Computed values

Calculations on benzaldehyde adsorbed on Si(100)-(2×1), with one H on each dimer atom (coverage 0.85 per nm², reacted: C7H7O (with H from the surface, on Si)) with r2SCAN+rVV10 (remark: not checked against measurements; other products may be lower) yield a reactive chemisorption energy, gas-phase reference (negative = exothermic) of -1.74 eV. Calculations on Cu_i in amorphous ZrO₂ (q = +1 e, averaged over the simulation cells) with RPA on r2SCAN's orbitals (remark: not checked against measurements; a learned potential made the glass; from 1 of 3 cells) yield a change from r2SCAN in the barrier to migrate 10 Å from the lowest site of 0.08 eV. With RPBE//rev-vdW-DF2, we obtain for TaBr₅ (Pnma, #62) (remark: not checked against measurements) an enthalpy of formation at 298 K from solid Ta and Br₂ gas at 1 bar (harmonic approximation) of -0.899 eV atom⁻¹. Calculations on an O atom (bonded to 2 In and 1 Zn; 3.80 Å from the defect) at interstitial H (charge -1; as a hydroxyl; nearest metals In at 2.6 Å, Zn at 2.7 Å, In at 2.7 Å, In at 2.7 Å and In at 2.8 Å) in amorphous phase of In-Ga-Zn-O with 2:1:2 cation stoichiometry with HSE06 on r2SCAN geometries (remark: such values missed their lab check; a learned potential made the glass; it may ionize in a larger cell; metals trap two of the electrons, and in HSE06 such forms are almost never as stable as charge +1; includes a lasting rearrangement of the glass; the sign means little, as η is near 1) yield a ¹⁷O quadrupolar coupling constant C_Q of -4.64 MHz. With HSE06, we obtain for Se adatom on a freestanding 2H-MoSe₂ monolayer (remark: the defect holds the carrier little better than the perfect sheet does; such values missed their lab check) an E(-/0) - E_VBM of 2.24 eV, an E_CBM - E(-/0) of -0.26 eV and an absolute (0/-1) transition level (vacuum level = 0) of -3.48 eV. With HSE06-D3(BJ)//r2SCAN+rVV10, we obtain for the reaction O-H* + Ru(chd)(CO)3 → O-Ru(CO)3(chd·H)* (Ru(chd)(CO)3 = tricarbonyl(1,3-cyclohexadiene)ruthenium) at a full inhibitor layer of bis(dimethylamino)dimethylsilane (bound by SiMe2(NMe2)2 + H* → SiC4H12N* + C2H7N; 2.1 per nm²), less one molecule per cell, on a-SiO₂ with an OH site density of 4.1 sites/nm² (supercell area of 1.45 nm²) (remark: not checked against measurements; an unconfirmed saddle; one patch of a glass that a learned potential made; the reference layer relaxed to a lower form; the slab has a lower form) an apparent barrier (transition state vs. separated reactants) of 0.77 eV, a transition-state energy relative to the adsorbed state of 1.52 eV and a ΔETS = ETS(with inhibitor) − ETS(without inhibitor), best site on each surface of 0.91 eV. Calculations on shear displacement of 1/2[11̄0] across the (111) slip plane in SiC (F4̄3m, #216) (shuffle-set slip) with PBEsol on r2SCAN geometries (remark: not checked against measurements) yield a γus (normal relaxation only) of 3716 mJ/m². Calculations on SrGaSn (P6₃/mmc, #194) (cell and coordinates from the r²SCAN meta-GGA) with r2SCAN with spin–orbit coupling yield an areal ballistic conductance for transport normal to the (0001) plane of 0.138 ×10¹⁵ S/m², an areal ballistic conductance for transport normal to the (101̄0) plane of 0.0878 ×10¹⁵ S/m², an areal ballistic conductance for transport normal to the (112̄0) plane of 0.0873 ×10¹⁵ S/m² and an areal ballistic conductance for transport normal to the (101̄1) plane of 0.0922 ×10¹⁵ S/m².